substrate-free HfO₂ film 8 cation layers thick, cut parallel to the (110) plane of the monoclinic P21/c crystal, with 3 HCl taken up on each face per 38 Å² cell
functional: r2SCAN+rVV10
remark: not checked against measurements
spacing between cation layers 1 and 2 (counted from the surface, mean of both faces): 1.597 Å
spacing between cation layers 2 and 3 (counted from the surface, mean of both faces): 2.038 Å
spacing between cation layers 3 and 4 (counted from the surface, mean of both faces): 1.550 Å
spacing between cation layers 4 and 5 (counted from the surface, mean of both faces): 2.070 Å

free-standing Hf₀.₅Zr₀.₅O₂ slab (parent phase: tetragonal P42/nmc, orientation: (112), cation layers: 8), indexed on a 3.6 × 3.6 × 5.2 Å cell, Hf and Zr in alternate planes, with 1 × (O replaced by NH) on each face per 37 Å² cell
functional: r2SCAN+rVV10
remark: not checked against measurements; it may have no barrier to the lower form; only metastable
spacing between cation layers 1 and 2 (counted from the surface, mean of both faces): 1.526 Å
spacing between cation layers 2 and 3 (counted from the surface, mean of both faces): 1.908 Å
spacing between cation layers 3 and 4 (counted from the surface, mean of both faces): 1.821 Å
spacing between cation layers 4 and 5 (counted from the surface, mean of both faces): 1.806 Å